Computed values

r2SCAN+D4 run on Cl2 I3 P1 in Pmmn, no. 59 finished: volume per atom = 38.2 Å3/atom
r²SCAN run on Ra2Fe2OS2F2 in I4/mmm finished: volume per atom = 19.0 Å3/atom
HSE run on Ag5 Li7 S6 in C2, no. 5 finished: computed direct gap E_g^dir = 2.25 eV
r2SCAN+rVV10 run on P1 Te3 Tl1 Zn3 in R3m, no. 160 finished: volume per atom = 27.8 Å3/atom